First-principles data

Formula	Case	Method	Remark	Result
magnesium–antimony neutral-atom pair in isolation	lowest-energy electronic solution found, classical scattering integral over the repulsive part of the pair potential, energy as E_CM	scalar-relativistic CCSD(T)	not checked against measurements; less sure, as one determinant describes the pair poorly; the basis may hold a barely bound electron too tightly	σ_MT(E = 3000 eV) 0.538 Å²
sodium–scandium neutral-atom pair in isolation	lowest-energy electronic solution found, classical scattering integral over the repulsive part of the pair potential, energy as E_CM	scalar-relativistic ωB97M-V	not checked against measurements	σ_MT(E = 100 eV) 2.92 Å²; σ_MT(E = 300 eV) 1.49 Å²; σ_MT(E = 1000 eV) 0.690 Å²; σ_MT(E = 3000 eV) 0.292 Å²
rhodium–tungsten neutral-atom pair in isolation	lowest-energy electronic solution found, classical scattering integral over the repulsive part of the pair potential, energy as E_CM	scalar-relativistic LDA	not checked against measurements	σ_MT(E = 100 eV) 4.69 Å²; σ_MT(E = 300 eV) 3.23 Å²; σ_MT(E = 1000 eV) 1.95 Å²; σ_MT(E = 3000 eV) 1.10 Å²
iron–palladium neutral-atom pair in isolation	lowest-energy electronic solution found, classical scattering integral over the repulsive part of the pair potential, energy as E_CM	scalar-relativistic LDA	not checked against measurements	σ_MT(E = 100 eV) 3.79 Å²; σ_MT(E = 300 eV) 2.42 Å²; σ_MT(E = 1000 eV) 1.37 Å²; σ_MT(E = 3000 eV) 0.744 Å²
an isolated pair of neutral Ag and Bi atoms	lowest electronic state found, classical scattering by the repulsive part of the potential, by centre-of-mass energy	scalar-relativistic PBE0	not checked against measurements	σ_MT(E = 100 eV) 5.84 Å²; σ_MT(E = 300 eV) 3.87 Å²; σ_MT(E = 1000 eV) 2.23 Å²; σ_MT(E = 3000 eV) 1.25 Å²
titanium–lead neutral-atom pair in isolation	lowest-energy electronic solution found, classical scattering integral over the repulsive part of the pair potential, energy as E_CM	scalar-relativistic PBE0	not checked against measurements	σ_MT(E = 100 eV) 4.95 Å²; σ_MT(E = 300 eV) 3.02 Å²; σ_MT(E = 1000 eV) 1.63 Å²; σ_MT(E = 3000 eV) 0.869 Å²
sulfur–cesium neutral-atom pair in isolation	lowest-energy electronic solution found, classical scattering integral over the repulsive part of the pair potential, energy as E_CM	scalar-relativistic r2SCAN	not checked against measurements	σ_MT(E = 100 eV) 4.80 Å²; σ_MT(E = 300 eV) 2.83 Å²; σ_MT(E = 1000 eV) 1.38 Å²; σ_MT(E = 3000 eV) 0.657 Å²
tellurium–lanthanum neutral-atom pair in isolation	lowest-energy electronic solution found, classical scattering integral over the repulsive part of the pair potential, energy as E_CM	scalar-relativistic Hartree-Fock	not checked against measurements	σ_MT(E = 100 eV) 6.63 Å²; σ_MT(E = 300 eV) 4.04 Å²; σ_MT(E = 1000 eV) 2.19 Å²; σ_MT(E = 3000 eV) 1.15 Å²
an isolated pair of neutral Li and K atoms	lowest electronic state found, classical scattering by the repulsive part of the potential, by centre-of-mass energy	scalar-relativistic MP2	not checked against measurements	σ_MT(E = 100 eV) 1.74 Å²; σ_MT(E = 300 eV) 0.762 Å²; σ_MT(E = 1000 eV) 0.283 Å²; σ_MT(E = 3000 eV) 0.0920 Å²
phosphorus–manganese neutral-atom pair in isolation	lowest-energy electronic solution found, classical scattering integral over the repulsive part of the pair potential, energy as E_CM	scalar-relativistic MP2	not checked against measurements	σ_MT(E = 100 eV) 2.91 Å²; σ_MT(E = 300 eV) 1.79 Å²; σ_MT(E = 1000 eV) 0.870 Å²; σ_MT(E = 3000 eV) 0.395 Å²
chromium–silver neutral-atom pair in isolation	lowest-energy electronic solution found, classical scattering integral over the repulsive part of the pair potential, energy as E_CM	scalar-relativistic PBE0	not checked against measurements	σ_MT(E = 100 eV) 4.10 Å²; σ_MT(E = 300 eV) 2.51 Å²; σ_MT(E = 1000 eV) 1.38 Å²; σ_MT(E = 3000 eV) 0.732 Å²
antimony–mercury neutral-atom pair in isolation	lowest-energy electronic solution found, classical scattering integral over the repulsive part of the pair potential, energy as E_CM	scalar-relativistic ωB97M-V	not checked against measurements	σ_MT(E = 100 eV) 5.87 Å²; σ_MT(E = 300 eV) 3.90 Å²; σ_MT(E = 1000 eV) 2.26 Å²; σ_MT(E = 3000 eV) 1.27 Å²